Simulation summary

Task: estimate the PET-OMat-S (machine-learned potential) result for MgAgInTe3 in Cm, No. 8.
Answer: shear modulus (Hill average) 9.92 GPa, Young's modulus (Hill average) 27.07 GPa, Poisson's ratio (Hill average) 0.365, longitudinal speed of sound in a polycrystal 3.058 km/s, transverse speed of sound in a polycrystal 1.410 km/s and elastic Debye temperature 144.7 K

Task: estimate the GGA-PBEsol result for NiSiP2 in C2, No. 5.
Answer: density of states within about 0.4 eV of the Fermi level 0.393 states/eV per atom

Task: estimate the MACE-MPA-0 (machine-learned potential) result for ordered Ba0.5Ca0.5Si2 in C222_1, No. 20.
Answer: shear modulus (Hill average) 19.98 GPa, Young's modulus (Hill average) 54.05 GPa, highest zone-centre vibration of the computed cell 367.6 cm⁻¹, energy of mixing from BaSi2 and CaSi2 in the P4332 structure 7.781 meV/atom, Poisson's ratio (Hill average) 0.352 and longitudinal speed of sound in a polycrystal 5.069 km/s

Q: What does HISS give for ordered NaGaTe0.5Se1.5 in C2, No. 5?
A: The lowest optical phonon at the zone centre (negative if imaginary) is 51.87 cm⁻¹.

Q: What does r²SCAN give for zinc-blende MgTe (remark: without LO-TO splitting)?
A: The highest zone-center phonon frequency is 238 cm⁻¹.
In the lab, MgTe (phase not stated) shows a zone-centre TO phonon of 235 cm⁻¹ (300 K, Raman spectroscopy).

Q: What does LDA give for InGa2BN4 in R3m, No. 160?
A: The calculated band gap is 0.99 eV.

Q: What does GGA-PBEsol give for CsNa2As in Fm-3m, No. 225?
A: The bulk modulus is 21 GPa.

Q: What does GGA-PBEsol give for AgHg2InSe4 in I-42m, No. 121?
A: The shear modulus (Hill average) is 14.39 GPa, the Young's modulus (Hill average) is 39.58 GPa, the elastic constant C11 is 63.64 GPa, the elastic constant C12 is 47.68 GPa, the elastic constant C13 is 47.45 GPa and the elastic constant C33 is 62.82 GPa.

Task: estimate the r²SCAN result for TlHF2 in R-3m, No. 166 (uniaxial [0001] strain of -1%) (remark: without LO-TO splitting).
Answer: highest zone-center phonon frequency 1212 cm⁻¹

Q: What does HSE give for Li3PO4 in I-42m, No. 121 (remark: doubtful)?
A: The hole mass (harmonic mean over directions) is 7.410 m_e.

Q: What does r²SCAN give for PbSiS2Se2 in C2?
A: The calculated band gap is 0.72 eV.

Task: estimate the PET-OMat-S (machine-learned potential) result for HfTiMnRu in P4mm, No. 99.
Answer: shear modulus (Hill average) 73.31 GPa, Young's modulus (Hill average) 193.2 GPa, elastic constant C11 315.7 GPa, elastic constant C12 103.8 GPa, elastic constant C13 106.8 GPa and elastic constant C33 325.4 GPa